Calculated properties

## β-Si3N4 in P63/m, H on N's site, 2c (on the threefold axis) N site, charge -2, H relaxed off the site, like an interstitial beside a vacancy
r2SCAN results
distance from H to N (the 2nd nearest N among the neighbors of H and of its starting site): 2.18 Å
stretching force constant between H and N (the 2nd nearest N among the neighbors of H and of its starting site): 3.3 eV/Å²
distance from H to N (the 3rd nearest N among the neighbors of H and of its starting site): 2.39 Å
stretching force constant between H and N (the 3rd nearest N among the neighbors of H and of its starting site): 1.5 eV/Å²
distance from H to Si (the 3rd nearest Si among the neighbors of H and of its starting site): 2.46 Å
stretching force constant between H and Si (the 3rd nearest Si among the neighbors of H and of its starting site): 1.8 eV/Å²